* amorphous InGaZnO_x (In/Ga/Zn molar ratio 10/1/1), O atom (bonded to 2 In and 2 Zn; 2.97 Å from the defect) at interstitial H (charge +1; as a hydroxyl; nearest metals Zn at 2.2 Å, In at 2.5 Å, In at 2.6 Å, In at 2.7 Å and In at 2.9 Å): r2SCAN meta-GGA (remark: not checked against measurements; a learned potential made the glass; without the cell's charged background, about 0.2 eV higher per unit of positive charge; with the core hole its sign may differ) O 1s BE shift (initial state only) vs. mean O BE of the defect-free film -0.21 eV, O 1s BE shift (initial state only, same atom, defective minus pristine) 0.06 eV
* VSi2 in P6222, interstitial N: RPBE (remark: not checked against measurements) formation energy relative to the most stable N site in the extreme V-rich limit, where a native defect has zero formation energy 0.04 eV, formation energy relative to the most stable N site in the extreme Si-rich limit, where a native defect has zero formation energy 0.64 eV, relative formation energy of N (most stable site = 0) at chemical potentials midway between the two limits 0.00 eV
* α-cristobalite SiO2(101) with 4.9 single silanols per nm², O atom (in C5H13O2Si; bonded to C and Si; accepting an H bond from O; one of 2 alike) of the adsorbed product of the step O-H* + Si(nPr)(OMe)3 → O-Si(nPr)(OMe)2* + MeOH, coverage 0.61 per nm²: r²SCAN ΔSCF on r²SCAN+rVV10 geometries (remark: not checked against measurements; the product may have lower forms) core-level O 1s binding-energy shift (relative to O bonded to C and Si in gaseous Si(nPr)(OMe)3) 0.49 eV, initial-state part of the O 1s shift (relative to O bonded to C and Si in gaseous Si(nPr)(OMe)3) 1.28 eV, final-state (screening) part of the O 1s shift (relative to O bonded to C and Si in gaseous Si(nPr)(OMe)3) -0.79 eV
* RhCl(PF3)2(a) → RhCl(PF3)(a) + PF3(a) on Rh(111) precovered with 5.7 × 10¹⁴ NH/cm², in-plane cell area 1.57 nm²: RPBE//rev-vdW-DF2 (remark: the barrier may be too high, as the path starts above the reactants' lowest state; an earlier saddle may be higher) E_a from the adsorbed reactant 0.92 eV, saddle-point energy with respect to the gaseous reactant -0.29 eV, transition-state energy relative to that on the clean surface, both referenced to the gas phase 1.11 eV
* the reaction SiI3OC(CH3)(CHC(CH3)(O))* → acac* + SiI3* on Si-terminated MnP-type RhSi(011) (axes b < a < c), acac: acetylacetonate: RPBE//rev-vdW-DF2 (remark: a lower, chelated state may have been missed; only an estimate, as no saddle converged; a reactant or product has no intact minimum; further bonds break past the saddle) E_a from the adsorbed reactant 0.43 eV
* Si(110), with one H on each top Si atom, after replacing 2.4 H per nm² by F, reaction H(surface) + HF(g) → F(surface) + H2(g), 1.25 nm² cell: r²SCAN+rVV10 (remark: this method missed its lab check on metals) ΔE_r averaged over coverage from 0 to this value -1.02 eV, incremental reaction energy, averaged from 0.8 per nm² up to this coverage -1.02 eV
* Cu in Fm-3m, cleavage through a sheet of Y on Cu sites in the (111) plane, 4.52 Y per nm² or 1 per 4 primitive cells of the plane, neutral cell, cut between atomic planes 2.06 Å apart: RPBE on rescaled r²SCAN geometries (remark: not checked against measurements) change in unrelaxed cleavage energy per Y atom with respect to the pristine crystal -0.90 eV, peak cohesive stress in unrelaxed cleavage, approximated by the stress at r2SCAN's peak-stress opening 8.93 GPa, relative change in peak traction compared with the pure crystal, estimated at the r2SCAN peak opening -48.5 %
* wurtzite AlN co-doped with Mg (8.33% of cation sites) and Si (8.33% of cation sites), (0001) monodomain film, in-plane biaxial strain -1%, a single quasi-random Al40Mg4Si4N48 configuration: GGA-PBEsol (remark: the same calculation in r2SCAN+rVV10 missed its lab check) effective thin-film piezoelectric coefficient d33,f (substrate-clamped, along the surface normal) 3.81 pm/V
* aq. reaction forming In(OH)3(H2O) plus SnCl(OH)3 from HCl plus Sn(OH)3(OIn(OH)2(H2O)), 1 M undissociated species in pure water, implicit solvent only: LC-ωPBE-D3(BJ)/SMD//B3LYP-D4 (remark: checked against only a few measurements) Gibbs free energy of reaction at 25 °C -52.2 kJ mol⁻¹
* bare Mo(110) slab, C atom (in C6H14N; bonded to 3 H and C; one of 4 alike) of the adsorbed product of the step SiH3(NiPr2) → SiH3* + NiPr2*, adsorption density 0.89 nm⁻²: r²SCAN ΔSCF on r²SCAN+rVV10 geometries (remark: its lab check passed, but had no case like this; the product may have lower forms) C 1s BE (vs. E_F, one-point calibration to experiment) 285.00 eV
* diamond (111) face with all top-layer carbon atoms singly terminated by hydrogen, band of the C-H stretch of CH bonded to three C (one mode per cell) at the reacting site before the step C-H* + HfCl4 → C-HfCl3* + HCl, in-plane cell area of 0.9 nm²: r²SCAN+rVV10 (remark: not checked against measurements) out-of-plane IR intensity per cell 15 km/mol
* isolated slab with 5 metal-atom layers built from bulk Fm-3m ZrO2 in the (111) orientation, at -1.5% biaxial strain, bare, held to its symmetry: r²SCAN+rVV10 (remark: not checked against measurements; keeps its phase only while its symmetry is held) mean bond length in cation plane 1 from each surface, averaged over both sides 2.188 Å, mean bond length in cation plane 2 from each surface, averaged over both sides 2.187 Å, mean bond length in cation plane 3 from each surface, averaged over both sides 2.192 Å